At the PBEsol level, rhombohedral LaPdCuZn in R3m, No. 160 (-1.2% biaxial strain in the (11-20) plane) shows a softest optical mode frequency at q = 0 (negative if unstable) of 86.45 cm^-1.
At the r2SCAN level, Nb2GaC MAX phase in P63/mmc (+2.4% biaxial strain in the (10-10) plane) shows a softest optical mode frequency at q = 0 (negative if unstable) of 75.79 cm^-1.
According to r2SCAN, Ca3MgCu2 in P4/mmm (-1% biaxial strain in the (100) plane) has a softest optical mode frequency at q = 0 (negative if unstable) of 71.47 cm^-1.
At the HSE06 level, tetragonal Pb2VO4 in I4/mmm, No. 139 (on the lattice of Ba2VO4) shows a softest optical mode frequency at q = 0 (negative if unstable) of -157.0 cm^-1.
At the r2SCAN level, hexagonal Ca2NI in P6_3/mmc, No. 194 (+3% biaxial strain in the (10-10) plane, other dimensions held) shows a softest optical mode frequency at q = 0 (negative if unstable) of 44.56 cm^-1, an ε_∞ (isotropic average) of 5.051 and an orientationally averaged refractive index in the long-wavelength limit of 2.248.
At the PET-OMAD-S (machine-learned potential) level, Ga4N2PAs in Pm shows a softest optical mode frequency at q = 0 (negative if unstable) of 56.16 cm^-1.
At the PBEsol level, tetragonal Ni2CuSi in I4/mmm, No. 139 shows a softest optical mode frequency at q = 0 (negative if unstable) of 165.8 cm^-1.
According to PBEsol, zinc blende AlAs (+1.5% biaxial strain in the (110) plane) has a softest optical mode frequency at q = 0 (negative if unstable) of 342.2 cm^-1, a directionally averaged lattice thermal conductivity κ_L at room temperature of 68.93 W/(m·K) and a mean phonon thermal conductivity κ_ph at room temperature, excluding phonon-isotope scattering of 68.93 W/(m·K). Experimentally, unstrained AlAs (F-43m) has a thermal conductivity of 0.9 W/(cm K) (300 K, lattice part).
At the r2SCAN level, orthorhombic Sr4NiPtCu2P4 in Imm2, No. 44 (-1% biaxial strain in the (001) plane) shows a softest optical mode frequency at q = 0 (negative if unstable) of 80.49 cm^-1.
At the PET-OMAD-S (machine-learned potential) level, cubic CaAgBi in F-43m, No. 216 shows a softest optical mode frequency at q = 0 (negative if unstable) of 106.2 cm^-1.
According to HSE12s, monoclinic Mo3Ag in P2/m, No. 10 has a softest optical mode frequency at q = 0 (negative if unstable) of 60.86 cm^-1.
According to PBEsol, ZnCd2HgS4 in P-42m has a softest optical mode frequency at q = 0 (negative if unstable) of 37.62 cm^-1.
According to r2SCAN, TiWPtAl3 in Amm2 has a softest optical mode frequency at q = 0 (negative if unstable) of 113.5 cm^-1.
According to PET-OMAD-S (machine-learned potential), tetragonal AuPd2Zn in P4/mmm, No. 123 has a softest optical mode frequency at q = 0 (negative if unstable) of 85.35 cm^-1.
According to HISS+SOC, tetragonal MgGeP2 in I-42d, No. 122 has a softest optical mode frequency at q = 0 (negative if unstable) of 123.3 cm^-1.
According to r2SCAN, InGa3P2Sb2 in R3m (on the lattice of InGa3As2Sb2) has a softest optical mode frequency at q = 0 (negative if unstable) of 35.32 cm^-1.
According to PBEsol, cubic K2LiGaF6 in Fm-3m, No. 225 has a softest optical mode frequency at q = 0 (negative if unstable) of 87.03 cm^-1, an ε_∞ (isotropic average) of 2.206, an orientationally averaged refractive index in the long-wavelength limit of 1.485 and an optical anisotropy Δn (n_e − n_o) of 0.000.
According to r2SCAN, orthorhombic Sr2HfTe4 in Pbam, No. 55 has a softest optical mode frequency at q = 0 (negative if unstable) of 15.43 cm^-1, a directionally averaged lattice thermal conductivity κ_L at room temperature of 1.102 W/(m·K) and a mean phonon thermal conductivity κ_ph at room temperature, excluding phonon-isotope scattering of 1.106 W/(m·K).
At the HSE06 level, tetragonal LiCu2AsS4 in I-42m, No. 121 shows a softest optical mode frequency at q = 0 (negative if unstable) of 79.86 cm^-1.
At the SevenNet-0 (machine-learned potential) level, Nb5Mo3 in Cmmm shows a softest optical mode frequency at q = 0 (negative if unstable) of 71.01 cm^-1.
At the r2SCAN+D4 level, orthorhombic RbO2Cl in Cmcm, No. 63 (+0.5% biaxial strain in the (001) plane) shows a softest optical mode frequency at q = 0 (negative if unstable) of 26.41 cm^-1, an ε_∞ (isotropic average) of 2.474 and an orientationally averaged refractive index in the long-wavelength limit of 1.573.
At the HSE06 level, cubic Ag3PS4 in P-43m, No. 215 shows a softest optical mode frequency at q = 0 (negative if unstable) of 18.78 cm^-1.
At the rVV10 level, trigonal VMo2S5Se in P3m1, No. 156 shows a softest optical mode frequency at q = 0 (negative if unstable) of 24.64 cm^-1.
According to HSE06, W2TiSiC4 in P3m1 has a softest optical mode frequency at q = 0 (negative if unstable) of 58.79 cm^-1.
At the MACE-MPA-0 (machine-learned potential) level, orthorhombic Nb5V in Cmmm, No. 65 shows a softest optical mode frequency at q = 0 (negative if unstable) of 115.9 cm^-1.
At the PET-OMat-S (machine-learned potential) level, HfTiSi in Ima2 shows a softest optical mode frequency at q = 0 (negative if unstable) of 116.4 cm^-1.
According to PET-OMat-S (machine-learned potential), hexagonal CdMoN2 in P6_3mc, No. 186 has a softest optical mode frequency at q = 0 (negative if unstable) of 22.19 cm^-1.
According to PET-OMat-S (machine-learned potential), rhombohedral Ge3Si11 in R3m, No. 160 (+2.4% uniaxial strain along [1-100]) has a softest optical mode frequency at q = 0 (negative if unstable) of 53.16 cm^-1.
At the SevenNet-l3i5 (machine-learned potential) level, monoclinic Lu2InSn3O6 in C2/m, No. 12 (-2% biaxial strain in the (010) plane) shows a softest optical mode frequency at q = 0 (negative if unstable) of 42.15 cm^-1.
At the r2SCAN level, orthorhombic Al3As2Sb in Imm2, No. 44 (+3% biaxial strain in the (010) plane) shows a softest optical mode frequency at q = 0 (negative if unstable) of 83.89 cm^-1, a directionally averaged lattice thermal conductivity κ_L at room temperature of 41.89 W/(m·K) and a mean phonon thermal conductivity κ_ph at room temperature, excluding phonon-isotope scattering of 43.05 W/(m·K).
At the PBEsol level, hexagonal SrSiTeO6 in P-6c2, No. 188 shows a softest optical mode frequency at q = 0 (negative if unstable) of 63.81 cm^-1, an ε_∞ (isotropic average) of 3.417, an orientationally averaged refractive index in the long-wavelength limit of 1.848 and an optical anisotropy Δn (n_e − n_o) of -0.166.
At the PBEsol level, tetragonal NaLiRaSnSe4 in I-4, No. 82 shows a softest optical mode frequency at q = 0 (negative if unstable) of 52.89 cm^-1, an ε_∞ (isotropic average) of 5.857, an orientationally averaged refractive index in the long-wavelength limit of 2.420 and an optical anisotropy Δn (n_e − n_o) of -0.017.